AuCuSi₂ [No. 10], neutral Si_Cu, 32-atom cell, from the pure elements by vdW-DF2 (remark: doubtful: it includes the strain energy of another functional's geometry) -> formation enthalpy 2.1 eV
ordered Ge₀.₆Si₀.₄ [No. 141], neutral Vac_Ge (next to 4 Ge), 30-atom cell, Si-rich by DFT-r2SCAN -> formation enthalpy 3.1 eV
CoCuAl₃ [No. 160], neutral Vac_Al (next to 9 Al and 3 Cu), 35-atom cell, from the pure elements by DFT-PBEsol -> formation enthalpy 0.9 eV
Ni₆AlTe₂ [No. 8], neutral Vac_Al, 36-atom cell, from the pure elements by DFT-PBEsol -> formation enthalpy 4.1 eV
K₂CdAsH [No. 11], neutral Vac_H, 30-atom cell, from the pure elements by DFT-HSE06 -> formation enthalpy 0.8 eV
Co₅Ga₃Sn₂ [No. 11], neutral Snᵢ, 40-atom cell, from the pure elements by DFT-r2SCAN (remark: doubtful: two programs disagree under PBEsol) -> formation enthalpy 1.7 eV
HFeO₂ [No. 1], neutral Vac_O (site 3 of 4), 32-atom cell, from the pure elements by r²SCAN+rVV10 -> formation enthalpy 4.1 eV
Hf₃Sn₂S₂Se₈ [No. 164], neutral Vac_S, 45-atom cell, from the pure elements by rVV10 -> formation enthalpy 1.2 eV
CeNiZn [No. 189], neutral Vac_Ni (9-fold site), 27-atom cell, from the pure elements by PET-OMat-S (machine-learned potential) -> formation enthalpy 1.2 eV
YNbNi₂Sn₂ [No. 160], neutral Snᵢ, 24-atom cell, from the pure elements by DFT-r2SCAN -> formation enthalpy 2.8 eV
ordered InP₀.₅Sb₀.₅ [No. 6], neutral Vac_Sb (site 2 of 3), 24-atom cell, from the pure elements by DFT-PBEsol -> formation enthalpy 2.1 eV
r-boron nitride [No. 160], neutral Bᵢ, 64-atom cell, B-rich by SevenNet-0 (machine-learned potential) (remark: doubtful: it includes the strain energy of another functional's geometry) -> formation enthalpy 4.5 eV
Sc₂Pt₄AlSi₃ [No. 115], neutral Sc_Pt (site 3 of 3), 40-atom cell, from the pure elements by DFT-PBEsol -> formation enthalpy 3.3 eV
Sr₂MgIr₄Sb₃ [No. 115], neutral Mgᵢ, 30-atom cell, from the pure elements by r²SCAN+SOC (remark: doubtful: it includes the strain energy of another functional's geometry) -> formation enthalpy 2.6 eV
Ir₇Al [No. 225], neutral Vac_Al, 32-atom cell, Al-rich by optPBE-vdW (remark: doubtful) -> formation enthalpy 3.1 eV
MgNiF₅ [No. 15], neutral Mgᵢ, 28-atom cell, from the pure elements by DFT-HSE06 (remark: not the ground state; doubtful: it includes the strain energy of another functional's geometry) -> formation enthalpy -7.9 eV
La₃MnGaSe₇ [No. 173], neutral Ga_La, 24-atom cell, from the pure elements by SevenNet-0 (machine-learned potential) (remark: not the ground state) -> formation enthalpy 4.9 eV
Mg2ZrSnO6 [R3], neutral Mg vacancy (site 1 of 2), 40-atom cell, from the pure elements by PET-OMat-S (machine-learned potential) -> formation enthalpy 8.4 eV
CoNi₆Ge₄ [No. 156], neutral Vac_Ge (next to 8 Ni), 33-atom cell, from the pure elements by DFT-HSE06 (remark: doubtful: it includes the strain energy of another functional's geometry) -> formation enthalpy 2.8 eV
CdIn2SiAs4 [I-42m], neutral In-on-Si antisite, 32-atom cell, from the pure elements by MACE-MPA-0 (machine-learned potential) -> formation enthalpy 0.2 eV
ZrV₄W [No. 216], neutral Va_Zr, 24-atom cell, from the pure elements by mBEEF (remark: doubtful: it includes the strain energy of another functional's geometry) -> formation enthalpy 5.7 eV
MgZn₃SeTe₃ [No. 8], neutral Vac_Zn (next to 4 Te), 32-atom cell, from the pure elements by DFT (LDA) (remark: doubtful: it includes the strain energy of another functional's geometry) -> formation enthalpy 2.5 eV
USiS [No. 129], neutral Vac_Si, 24-atom cell, from the pure elements by PET-OMat-S (machine-learned potential) -> formation enthalpy 1.9 eV
PbBi₃Fe₃TiO₁₂ [No. 1], neutral Vac_Bi (site 2 of 3), 40-atom cell, from the pure elements by r²SCAN+rVV10 (remark: not the ground state) -> formation enthalpy 4.6 eV
MgScNi [No. 123], neutral Oᵢ, 24-atom cell, from the pure elements by DFT-HSE06 (remark: doubtful: it includes the strain energy of another functional's geometry) -> formation enthalpy -4.2 eV
CaRh2Ge2 [I4/mmm], neutral Ge interstitial, 25-atom cell, from the pure elements by DFT (LDA) (remark: doubtful: it includes the strain energy of another functional's geometry) -> formation enthalpy 3.0 eV
Ru3Ir2Cu2Al3 [P-1], neutral Ru vacancy (14-fold site), 30-atom cell, from the pure elements by PET-OMat-S (machine-learned potential) -> formation enthalpy 1.0 eV
zincblende aluminium arsenide [No. 216], neutral Oᵢ, 32-atom cell, Al-rich by SevenNet-l3i5 (machine-learned potential) (remark: doubtful) -> formation enthalpy -1.4 eV
Sn₂Ge₃SiN₈ [No. 160], neutral Vac_Ge, 28-atom cell, from the pure elements by DFT-r2SCAN -> formation enthalpy 6.8 eV
Fe₄Pt₃Pd [No. 123], neutral Vac_Pd, 32-atom cell, from the pure elements by WC (remark: doubtful: it includes the strain energy of another functional's geometry) -> formation enthalpy 2.5 eV
Ba₂TaO₄ [No. 139], neutral Vac_Ba, 35-atom cell, from the pure elements by DFT-PBEsol -> formation enthalpy 0.8 eV
ThAsS [P4/nmm], neutral S vacancy, 24-atom cell, from the pure elements by DFT-r2SCAN -> formation enthalpy 4.9 eV